Simulation summary

Formula  Space group  Case  Theory  Remark  Result
Ti3Te4 (titanium telluride)  P6_3/m  (10-10) surface  DFT (r2SCAN)  -  γ_surf 0.4 J/m²
Mn3Ga2Al2 intermetallic  C2/m  (10-1) surface  DFT (r2SCAN)  -  γ_surf 1.4 J/m²
MgHgO2 (magnesium mercury oxide)  R-3m  -  AFQMC on cohesion (with the RPA's size correction)  -  AFQMC cohesive energy 3.61 eV atom⁻¹; correlation fraction of the cohesive energy (E_coh^corr/E_coh) 50 %
Nowotny–Juza LiZnN (111)  -  -  DFT (r2SCAN)  may be polar  γ_surf 1.1 J/m²
SrAl2SiO3N2  P2_12_12_1  -  hybrid DFT (HSE06)  -  theoretical bandgap 5.3 eV
VNiSi (vanadium nickel silicide)  Pnma  -  DFT (r2SCAN)  -  density 6.25 g/cm³; decomposition energy (negative if stable) -51 meV per atom; cohesive energy (E_coh) 5.28 eV atom⁻¹; DOS at E_F 0.24 per eV per atom
Co2B  I4/mcm  (321) surface  DFT (r2SCAN)  -  γ_surf 2.8 J/m²
Sc2Fe3Al intermetallic  P6_3/mmc  (11-22) surface  DFT (r2SCAN)  -  γ_surf 1.9 J/m²
Mn2PdB  Cmcm  -  DFT (r2SCAN)  -  density 7.90 g/cm³; decomposition energy (negative if stable) 257 meV per atom; cohesive energy (E_coh) 4.44 eV atom⁻¹; DOS at E_F 0.38 per eV per atom
C15 ThMg2 (331)  -  -  DFT (r2SCAN)  -  γ_surf 1.1 J/m²
RhSbAs  P2_1/c  -  DFT (r2SCAN)  -  compression modulus 131 GPa
HfMnP (hafnium manganese phosphide)  Pnma  -  DFT (r2SCAN)  -  E_form -1.0 eV atom⁻¹
MnSnTeO6  P321  -  r2SCAN+U  -  theoretical E_g^dir 1.15 eV
YV2Ga4 intermetallic  I4/mmm  -  PBEsol+DMFT at 600 K with a fixed double counting, paramagnetic  -  DMFT-calculated electronic gap of the paramagnet 0.0 eV; mass enhancement m*/m from DFT+DMFT 1.41; γ per formula unit (DMFT) 13.5 mJ/(mol K²); maximum root-mean-square z component of the instantaneous local moment in DMFT 1.98 μB; maximum single-axis long-lived local moment of the paramagnetic phase from DMFT 0.45 μB
BaY2O2  I4/mmm  -  the RPA on the bulk modulus (on r2SCAN's orbitals)  -  B_RPA 39.1 GPa
La2TiN3 (lanthanum titanium nitride)  C2/c  (10-1) surface  DFT (r2SCAN)  -  γ_surf 1.0 J/m²